{"compound": "Pbcn ZrO2 (101) slab in vacuum (8 cation layers)", "system": "Miller indices referred to a 5.0 × 5.6 × 5.2 Å cell, 2 H2O adsorbed per 41 Å² surface cell on each side", "method": "r²SCAN+rVV10", "remark": "not checked against measurements; the Pbcn crystal isn't quite a minimum; it may have no barrier to the lower form; only metastable", "surface stress along the cell's 5.62 Å edge (positive if tensile) [N/m]": 5.13, "surface stress perpendicular to the cell's 5.62 Å edge (positive if tensile) [N/m]": 1.51, "magnitude of the shear surface stress along the cell's 5.62 Å edge [N/m]": 1.06}